Calculated properties

## isolated Ru adatom on a pseudomorphic Cu monolayer on Ir(111)
r2SCAN+rVV10 results
remark: this method missed its lab check on metal adatoms; the added element's arrangement is assumed; one such structure, met by chance
adsorption energy from the free atom, once it has entered or rearranged the surface: -5.153 eV

## thermal ALD of CoSi2 on Si-terminated CoSi2(111) from Co(Me-amd)2, then SiH2Cl2, doses: 10 Pa for 2 s then 100 Pa for 10 s, with 5 s purges, Me-amd: N,N'-dimethylacetamidinate
a mean-field microkinetic model on rev-vdW-DF2 (worse than guessing on published processes) results
remark: this model missed its lab check; growth from the precursor alone may be false; the precursor already loosens a ligand as it lands; the model has no sink for the precursor's carbon, so any that stays limits growth; saturation is unsure, as dense layers rebuild the surface; no growth of CoSi2, with solid C favoured; that may be false, as this functional puts deposition too far uphill
net Co growth per cycle (100 °C): 0.00 atoms/nm²
net Si growth per cycle (100 °C): 0.00 atoms/nm²